Computed values

rutile TiO₂ (P4₂/mnm), Cu substitutional on Ti (CuTi) by DFT (r2SCAN) (remark: the spin is unsure; this charge state isn't settled) -> m_loc(Cu), q = -1, PAW-sphere projection 0.97 μB, m_loc(Cu), q = -2, PAW-sphere projection 0.67 μB
ceria (CeO2) (Fm-3m), Cu on Ce's site by DFT (r2SCAN) (remark: the spin is unsure; this charge state isn't settled) -> m_loc(Cu), q = +5, PAW-sphere projection 0.00 μB, m_loc(Cu), q = +2, PAW-sphere projection 0.00 μB